{"compound": "orthorhombic TiRuSi", "space_group": "Pnma, #62", "method": "r2SCAN", "elastic constant (C11) [GPa]": 278, "elastic constant (C12) [GPa]": 105, "elastic constant (C13) [GPa]": 160, "elastic constant (C22) [GPa]": 304, "elastic constant (C23) [GPa]": 217, "elastic constant (C33) [GPa]": 313}